First-principles data

Formula & Symmetry & Case & Functional & Remark & Result \\
\hline
M'-YTaO4 & P2/c & +2% biaxial strain in the (100) plane, other dimensions held & r2SCAN & - & strain energy per atom 10.13 meV per atom; average in-plane stress (σxx + σyy)/2 (tensile > 0) 6.266 GPa \\
ScBiO3 & Cc & -1.5% biaxial strain in the (001) plane & r2SCAN & - & strain energy per atom 3.275 meV per atom; average in-plane stress (σxx + σyy)/2 (tensile > 0) -2.592 GPa \\
CuSiO3 & Pmma & +3% uniaxial strain along [010] & PET-OMat-S+D3(BJ) (machine-learned potential) & not the ground state & strain energy per atom 9.595 meV per atom; stress along the uniaxial loading direction (positive for tension) 8.829 GPa \\
ScInS2 & R3m & -2.4% biaxial strain in the (0001) plane & r2SCAN & - & strain energy per atom 9.865 meV per atom; average in-plane stress (σxx + σyy)/2 (tensile > 0) -2.881 GPa \\
Li3N & Pm-3m & +2% uniaxial strain along [001], other dimensions held & WC & - & strain energy per atom 1.925 meV per atom; stress along the uniaxial loading direction (positive for tension) 2.050 GPa \\
Cd3Zn3S2Te4 & P3m1 & +1.12% shear strain between [1-100] and [0001] & PBEsol & - & strain energy per atom 0.147 meV per atom; shear component of the stress tensor 0.157 GPa \\
ordered In0.25Ga0.5Al0.25P & P-4m2 & -0.5% biaxial strain in the (001) plane & optB86b-vdW & - & strain energy per atom 0.417 meV per atom; average in-plane stress (σxx + σyy)/2 (tensile > 0) -0.600 GPa \\
ordered Ga0.75Al0.25N & P-43m & +1.6% uniaxial strain along [001] & GFN1-xTB (tight binding) & - & strain energy per atom 1.009 meV per atom; stress along the uniaxial loading direction (positive for tension) 1.613 GPa \\
CaPdF6 & Fm-3m & +2% biaxial strain in the (111) plane & vdW-DF-cx & - & strain energy per atom 1.481 meV per atom; average in-plane stress (σxx + σyy)/2 (tensile > 0) 0.644 GPa \\
inverse Heusler Mn2FeGa & F-43m & -3% biaxial strain in the (001) plane & HSE06 & doubtful & strain energy per atom 28.83 meV per atom; average in-plane stress (σxx + σyy)/2 (tensile > 0) 5.844 GPa \\
ordered Hg0.5Zn0.5S & Pna21 & +2% biaxial strain in the (001) plane, other dimensions held & Stillinger-Weber (force field) & - & strain energy per atom 8.650 meV per atom; average in-plane stress (σxx + σyy)/2 (tensile > 0) 3.043 GPa \\
TiGeO4 & I-4m2 & -3.6% biaxial strain in the (110) plane, other dimensions held & PBEsol & doubtful: two programs disagree under PBEsol & strain energy per atom 39.93 meV per atom \\